beta-MgMoO$_{4}$ (C2/m), Ta-for-Mo substitution (TaMo) (site 2 of 2), 1 of 4 replaced by DFT (PBEsol) → substitution energy 0.15 eV
Al$_{8}$C$_{3}$N$_{4}$ (R-3m), B-for-C substitution (BC) (6-fold site), 16.7% B doping by vdW-DF3-opt2 → density of states within about 0.4 eV of the Fermi level 0.106 states/eV per atom
CaAl2Si2-type BaMg2As2 (P-3m1), (11-20) surface, 8.9 Å film by HSE12s+SOC → calculated band gap 1.84 eV
Hf$_{3}$Zr$_{4}$TaN$_{8}$ (R-3m), Bi-for-Zr substitution (BiZr) (site 1 of 2), 1 of 8 replaced by r2SCAN meta-GGA → lattice constant a 6.416 Å, lattice constant c 16.33 Å, mean distance from the doped site to its 6 nearest neighbours 2.682 Å, change in volume per atom 3.806 %
Sr$_{6}$NbO$_{8}$ (I4/mmm), S-for-O substitution (SO) (6-fold site), 1 of 16 replaced by SevenNet-l3i5 (machine-learned potential) → substitution energy 2.80 eV
RuNi$_{4}$Al$_{5}$ (C2/m), (100) surface, 11.8 Å thin film by HISS → calculated band gap 0.00 eV
Fe2PtNi (R-3m), (11-20) surface, 6.5 Å film by HSE12s → work function 4.06 eV
Cu3Au-type Pt$_{3}$In, (111) surface, 11.5 Å thin film by r²SCAN+D3(BJ)+SOC → surface energy 1.91 J/m2
Li$_{3}$TaO$_{4}$ (P2/c), N-for-O substitution (NO) (5-fold site), 1 of 16 replaced by OFR2 → largest spin moment on one atom 0.532 μB
YCu$_{4}$Zn$_{2}$ (I4/mmm), (100) surface, 12.7 Å thin film by HSE06 hybrid DFT → calculated band gap 0.00 eV
Sr$_{5}$Mg (P-62m), (10-10) surface, 6.1 Å thin film by DFT (PBEsol) (remark: doubtful) → density of states within about 0.2 eV of the Fermi level 1.420 states/eV per atom
Sb2Se2Te (R-3m) by HSE06 hybrid DFT → calculated widest gap near the Fermi level 0.767 eV, calculated gap between filled and empty levels 0.767 eV
LaRuIrAsP (C2221) by r2SCAN meta-GGA → density 9.540 g/cm³, mean distance to the nearest neighbour 2.523 Å, lattice constant a 5.712 Å, lattice constant b 11.50 Å, lattice constant c 5.704 Å, mean distance from As to its 4 nearest neighbours 2.455 Å
Ru$_{4}$Ir (R-3m), (10-11) surface, 4.6 Å thin film by r2SCAN meta-GGA → surface energy 2.99 J/m2
SnBr$_{2}$ (P-3m1), nanosheet, 1-layer by r²SCAN+rVV10 → mean distance to the nearest neighbour 2.997 Å, height between the outermost atoms 3.375 Å, lattice constant a 4.291 Å
NiCu$_{2}$Al$_{4}$ (I4/mmm), neutral Ni on the Al site (NiAl), 28-atom cell, μ$_{i}$ = μ$_{i}$(pure element) by HSE06 hybrid DFT (remark: doubtful: it includes the strain energy of another functional's geometry) → defect formation energy 0.30 eV
CdHg$_{4}$SeTe$_{4}$ (Imm2), (100) surface, 9.1 Å thin film by r2SCAN meta-GGA → surface energy 0.17 J/m2
BeCd$_{3}$S$_{4}$ (P-43m), Sb-for-S substitution (SbS), 1 of 16 replaced by DD-RSH-CAM → net spin moment of the cell 1 μB, largest spin moment on one atom 0.224 μB
Mg2Sc2Ag3 (R-3m) by r²SCAN-L → density of states within about 0.4 eV of the Fermi level 0.610 states/eV per atom
NaInGe$_{2}$O$_{6}$ pyroxene, neutral Na on the In site (NaIn), simulation box of 40 atoms by HSE06 hybrid DFT → mean outward shift of the defect site's first shell of neighbours 0.107 Å, largest shift of a host atom 0.218 Å
Hf2Pt9Ga (P4/mmm), neutral Pt-on-Hf antisite, 24-atom cell by r2SCAN meta-GGA → density of states within about 0.4 eV of the Fermi level 0.698 states/eV per atom
Na5NpO6 (C2/m), F substituting for O (site 1 of 2), 1 in 18 by DFT (PBEsol) → substitution energy -1.81 eV
In$_{2}$AuCoSb$_{2}$, slab cut parallel to the (11-20) plane, about 9 Å thick, orientation given in the ordered crystal's axes, with tin in place of the outermost indium by DFT (PBEsol) → density of states within about 0.2 eV of the Fermi level 0.612 states/eV per atom
A15 Nb$_{3}$Ir, Pt-for-Ir substitution (PtIr), 25% Pt doping by rMGGAC → density of states within about 0.4 eV of the Fermi level 0.786 states/eV per atom
Ga$_{2}$Al$_{3}$AsSb$_{4}$ (Cm), (010) surface, 8.6 Å thin film by rMS-RPBEl → calculated smallest direct gap 0.961 eV
monoclinic Sr$_{2}$SiO$_{4}$, Re-for-Sr substitution (ReSr) (17-fold site), 1 of 16 replaced by r2SCAN meta-GGA (remark: doubtful: two programs disagree under PBEsol) → largest spin moment on one atom 1.768 μB
B2 RuAl (Pm-3m) by MS2 → density of states within about 0.4 eV of the Fermi level 0.750 states/eV per atom
Sc2Fe3Ir (R-3m), neutral Ir-on-Fe antisite, 24-atom cell by DFT-LDA → density of states within about 0.4 eV of the Fermi level 0.952 states/eV per atom, spin polarisation near the Fermi level -16.12 %, net spin moment of the cell 20.54 μB, largest spin moment on one atom 2.065 μB
ordered AlP$_{0.5}$As$_{0.5}$ (C2/m), Si-for-P substitution (SiP), 1 of 12 replaced by DFT (PBEsol) → density of states within about 0.4 eV of the Fermi level 0.253 states/eV per atom
NiAs-type SnCu, Mn-for-Sn substitution (MnSn), 1 of 16 replaced by r2SCAN meta-GGA → density of states within about 0.4 eV of the Fermi level 0.306 states/eV per atom, spin polarisation near the Fermi level -3.30 %, net spin moment of the cell 4.644 μB, largest spin moment on one atom 4.434 μB
Ga3BN2As2 (Cm), neutral Ga vacancy (site 2 of 3), 32-atom cell, from the pure elements by DFT (PBEsol) → defect formation energy 2.29 eV
cotunnite PbCl$_{2}$, (100) surface, 7.7 Å thin film by DFT (PBEsol) → calculated smallest direct gap 3.451 eV; vs experiment: bulk PbCl2 (orthorhombic, Pnma): band gap 4.86 eV (5 K, from n=1 and n=2 excitons, assumed hydrogenic, exciton series)